Computed values

BaZnBiAs [I4/mmm, #139] / r²SCAN+rVV10 / mean atoms-in-molecules (AIM) charge on Ba: 1.28 e / mean atoms-in-molecules (AIM) charge on Zn: 0.45 e / mean atoms-in-molecules (AIM) charge on Bi: -0.53 e / mean atoms-in-molecules (AIM) charge on As: -1.20 e